Calculated properties

compound	case	functional	remark	result
melt-quenched amorphous InGaZnO4 (quench rate 3 K/ps)	O atom (bonded to 2 In and 2 Ga; 3.24 Å from the defect) at an O vacancy (charge +2; the missing O was bonded to 3 In; nearest metals In at 2.2 Å, In at 2.3 Å, In at 2.4 Å, Zn at 2.8 Å and Ga at 3.4 Å)	r²SCAN	not checked against measurements; a learned potential made the glass; includes a lasting rearrangement of the glass; without the cell's charged background, about 0.2 eV higher per unit of positive charge; with the core hole its sign may differ	initial-state O 1s core-level binding energy shift relative to the O average in the defect-free film 0.32 eV; initial-state O 1s core-level shift (CLS) from the same atom's binding energy in the pristine structure -0.17 eV
amorphous SiO2 with 4.1 OH per nm²	ethanethiol adsorbed, 1.45 nm² cell	transition-state theory on r2SCAN+rVV10	not checked against measurements; one patch of a glass that a learned potential made; the slab has a lower form	activation energy for molecular desorption from the Arrhenius equation at 250 °C 0.68 eV; log10(A_des / s⁻¹) for molecular desorption at 250 °C 16.1; log10 of the molecular desorption rate constant in s⁻¹ at 150 °C 7.9; log10 of the molecular desorption rate constant in s⁻¹ at 250 °C 9.5; log10 of the molecular desorption rate constant in s⁻¹ at 350 °C 10.5; log10 of the molecular desorption rate constant in s⁻¹ at 450 °C 11.3